First-principles data

Calculations on Sn on the Hf site in monoclinic HfO₂ (space group P2₁/c) (defect charge of -2) with PBEsol yield a distance from Sn to O (the 4th nearest O) of 2.38 Å, a stretching force constant between Sn and O (the 4th nearest O) of 1.3 eV/Å², a distance from Sn to O (the 5th nearest O) of 2.46 Å, a stretching force constant between Sn and O (the 5th nearest O) of 0.5 eV/Å², a distance from Sn to O (the 6th nearest O) of 2.52 Å and a stretching force constant between Sn and O (the 6th nearest O) of 0.7 eV/Å².